First-principles data

According to DFT (LDA), AlCu (P-6m2) (+0.8% biaxial strain in the (0001) plane) has a density of states N(E) averaged over approximately EF ± 0.2 eV of 0.245 states/eV per atom, a strain energy per atom of 0.977 meV per atom and a mean biaxial stress (tension positive) of 1.740 GPa. At the PW91 level, CGe2Si3 (Imm2) (-2% strain applied along the [010] axis) shows a density of states N(E) averaged over approximately EF ± 0.2 eV of 0.080 states/eV per atom. At the vdW-DF-C09 level, S3SeSnW (P3m1) ((0001) plane strained biaxially by -1%) shows a density of states N(E) averaged over approximately EF ± 0.2 eV of 0.290 states/eV per atom. At the DFT-PBEsol level, Na6Sn2Zn (C2/m) (+3.6% biaxial (010) strain at constant perpendicular cell length) shows a density of states N(E) averaged over approximately EF ± 0.2 eV of 0.131 states/eV per atom, a strain energy per atom of 8.062 meV per atom and a mean biaxial stress (tension positive) of 1.304 GPa. According to rVV10, SnSbF (P-6m2) has a density of states N(E) averaged over approximately EF ± 0.2 eV of 0.472 states/eV per atom and a Fermi velocity averaged over the Fermi surface of 7.020 10⁵ m/s. At the DFT-PBE level, GeRu4Si (P-6m2) shows a density of states N(E) averaged over approximately EF ± 0.2 eV of 1.276 states/eV per atom, a spin polarisation near the Fermi level of -27.48 % and a maximum local spin moment of 0.496 μB. According to rSCAN, CoSi (F-43m) has a density of states N(E) averaged over approximately EF ± 0.2 eV of 0.465 states/eV per atom, a Fermi velocity averaged over the Fermi surface of 6.014 10⁵ m/s and a relative energy vs. the P213 polymorph of 1018 meV per atom. At the DFT (LDA) level, CNNbTa (Pmm2) shows a density of states N(E) averaged over approximately EF ± 0.2 eV of 0.540 states/eV per atom and a Fermi velocity averaged over the Fermi surface of 3.645 10⁵ m/s. At the DFT-PBE level, Ag2AlCu2 (R3m) (remark: doubtful: the k-mesh, or the interpolation on it, may be too coarse) shows a density of states N(E) averaged over approximately EF ± 0.2 eV of 0.280 states/eV per atom. At the DFT-PBE level, half-Heusler BiDyPt ((001) plane strained biaxially by +1%) (remark: doubtful: the cells may be in different spin or electronic states, so their differences needn't come from the stated change) shows a density of states N(E) averaged over approximately EF ± 0.2 eV of 2.539 states/eV per atom, a Fermi velocity averaged over the Fermi surface of 0.622 10⁵ m/s, a spin polarisation near the Fermi level of -90.38 %, a maximum local spin moment of 4.732 μB, a strain energy per atom of -12.24 meV per atom and a mean biaxial stress (tension positive) of 1.156 GPa. According to revTPSS, BaFe2HfO6 (R32) has a density of states N(E) averaged over approximately EF ± 0.2 eV of 0.485 states/eV per atom, a spin polarisation near the Fermi level of -51.38 % and a maximum local spin moment of 2.762 μB. At the DFT-r2SCAN level, Ag3Co3Sn2 (R3m) (spin polarisation off) shows a density of states N(E) averaged over approximately EF ± 0.2 eV of 1.011 states/eV per atom.